{"compound": "diamond cubic silicon", "system": "Al substitutional next to an Au substitutional, charge 0, spin 1, about C3v symmetry, nucleus: Si with 3 Si at 2.34 to 2.36 Å and 1 Au at 2.42 Å, 2.42 Å from the atom with the most spin, mean of 3 alike", "method": "DFT-HSE06", "remark": "the ground state is unsure; the isotropic part lacks core polarization", "weakest principal silicon-29 hyperfine coupling [MHz]": -19.6, "intermediate-magnitude principal value of the ²⁹Si hyperfine tensor [MHz]": -20.2, "²⁹Si principal hyperfine coupling constant of largest magnitude [MHz]": -64.8}